* (11-20) CoCu surface [P-6m2, no. 187], 4.9 Å film: DFT-PBEsol (remark: doubtful) spin polarization near the Fermi level -63.03 %
* (11-20) CoNi surface [R-3m, no. 166], 3.7 Å film: DFT (LDA) (remark: doubtful) spin polarization near the Fermi level -82.35 %
* HfVS4 [C2/m], sheet, 1 layer: PBE+D3(BJ) spin polarization near the Fermi level 89.68 %, maximum local spin moment 0.961 μB
* Mo3Ru6Co [P3m1, no. 156], Cr dopant on a Mo site (site 1 of 3), 16.7% Cr: DFT-PBEsol spin polarization near the Fermi level -1.93 %, maximum local spin moment 1.304 μB